Computed values

crystal  space group  case  theory  electron effective mass [m₀]
S1 Se3 Zr2  -  2D slab, biaxially strained in plane by +1.5%  MS2  0.47
O13 Pb4 Sb2 Zr2  Imm2  at 3 gigapascals  GGA-PBE  0.36